Computed values

With PBEsol, we obtain for hexagonal Pt5W [P-62m, no. 189] a wavenumber of the lowest-lying optical phonon at the Brillouin zone centre (negative if imaginary) of 79.98 cm⁻¹. Calculations on orthorhombic In6CdZn2W3 [Fmmm, no. 69] (at the lattice parameters of W3Zn2CdAl6) with PET-OMAD-S (machine-learned potential) (remark: without LO-TO splitting) yield a top zone-centre optical mode of 287 cm⁻¹. Calculations on tetragonal In2Sr2O5 [I-42m, no. 121] with HLE16 yield a mean electronic dielectric constant ε∞ of 3.376, an isotropically averaged refractive index n(λ → ∞) of 1.837 and a double refraction (ne − no) of 0.026. Calculations on ZrAgZn2 [Fm-3m] with HSE06 yield a V/N of 17 Å3/atom. Calculations on tetragonal Ga3ZnLa [I-4m2, no. 119] with HSE06 yield a computed energy band gap of 0.0 eV. Calculations on trigonal ScNaS2 [P-3m1, no. 164] with PBEsol yield a static dielectric constant ε0 of 16. Calculations on cubic GaAuLaCd [F-43m, no. 216] with HSE06 yield a V/N of 23 Å3/atom. With r²SCAN, we obtain for tetragonal Ag3Sc2 [I4/mmm, no. 139] (at 2.5 GPa) a wavenumber of the lowest-lying optical phonon at the Brillouin zone centre (negative if imaginary) of 94.17 cm⁻¹. With PBEsol, we obtain for tetragonal Co2NbMg [P4/mmm, no. 123] a bulk modulus B of 126 GPa. With r2SCAN+D3(BJ), we obtain for monoclinic Ga3TeSe2 [Cm, no. 8] ((001) biaxial strain, ε∥ = +1%, ε⊥ = 0) (remark: without LO-TO splitting) a top zone-centre optical mode of 299 cm⁻¹. With PBEsol, we obtain for cubic La2BaO4 [Fd-3m, no. 227] a static dielectric constant ε0 of 18. With LDA, we obtain for tetragonal CdNaKTe2 [I-4m2, no. 119] (at the lattice parameters of KNaHgTe2) a computed energy band gap of 0.8 eV. Calculations on Sc2SnSb [R-3m] with PBEsol yield a V/N of 24 Å3/atom. With rev-vdW-DF2, we obtain for orthorhombic ordered BiSBr0.5I0.25Cl0.25 [Fmm2, no. 42] (remark: doubtful: the cell and its end members may not have kept one structure) a formation energy referenced to the Pmm2 phases of Bi2S2BrI and Bi2S2BrCl of 7.172 meV atom⁻¹. With PET-OMat-S (machine-learned potential), we obtain for tetragonal AuV8 [I4/mmm, no. 139] ((001)-plane biaxial strain: +1%) a V/N of 14 Å3/atom. Calculations on orthorhombic ordered Ti0.5Zr0.5TaN2 [Pmm2, no. 25] with MACE-MPA-0 (machine-learned potential) yield an enthalpy of formation of -1.4 eV/atom.